amorphous 66.3HfO2·10.5Al2O3·17.7ZrO2·5.5TiO2 was studied in r2SCAN+rVV10 (remark: a learned potential made the glass; this method failed its lab check; its conductivities tend to be low), where its Allen-Feldman thermal conductivity at 300 K equals 0.858 W/(m K) and its thermal diffusivity at 300 K equals 0.341 mm²/s. amorphous As7Se93 was studied in r2SCAN+rVV10 (remark: a learned potential made the glass; this method failed its lab check; its conductivities tend to be low), where its Allen-Feldman thermal conductivity at 300 K equals 0.132 W/(m K) and its thermal diffusivity at 300 K equals 0.104 mm²/s. a-Ge5Te64Se31 was studied in r2SCAN+rVV10 (remark: a learned potential made the glass; this method failed its lab check; its conductivities tend to be low), where its Allen-Feldman thermal conductivity at 300 K equals 0.138 W/(m K) and its thermal diffusivity at 300 K equals 0.117 mm²/s. Within r2SCAN+rVV10, amorphous 69Al2O3·31La2O3 (remark: a learned potential made the glass; this method failed its lab check; its conductivities tend to be low) is found to have a Allen-Feldman thermal conductivity at 300 K of 0.904 W/(m K) and a thermal diffusivity at 300 K of 0.408 mm²/s. Within r2SCAN+rVV10, amorphous 33.3Ga2O3·66.7ZnO (remark: a learned potential made the glass; this method failed its lab check; its conductivities tend to be low) is found to have a Allen-Feldman thermal conductivity at 300 K of 0.798 W/(m K) and a thermal diffusivity at 300 K of 0.304 mm²/s. Within r2SCAN+rVV10, amorphous 53SiO2·31MgO·16SrO (remark: a learned potential made the glass; this method failed its lab check; its conductivities tend to be low) is found to have a Allen-Feldman thermal conductivity at 300 K of 0.832 W/(m K) and a thermal diffusivity at 300 K of 0.403 mm²/s. Within r2SCAN+rVV10, amorphous H46Si30N14O10 at 1.978 g/cm³ (remark: a learned potential made the glass; this method failed its lab check; its conductivities tend to be low) is found to have a Allen-Feldman thermal conductivity at 300 K of 0.550 W/(m K) and a thermal diffusivity at 300 K of 0.298 mm²/s. Within r2SCAN+rVV10, amorphous GeSb4Te7 (remark: a learned potential made the glass; this method failed its lab check; its conductivities tend to be low) is found to have a Allen-Feldman thermal conductivity at 300 K of 0.154 W/(m K) and a thermal diffusivity at 300 K of 0.133 mm²/s.